First-principles data

ordered Hf0.5Zr0.5ZnGa [P-3m1] | DFT-r2SCAN | elastic constant (C11): 242 GPa | elastic constant (C12): 61.5 GPa | elastic constant (C13): 85.3 GPa | elastic constant (C33): 179 GPa | elastic constant (C44): 105 GPa | elastic constant (C14): -0.6 GPa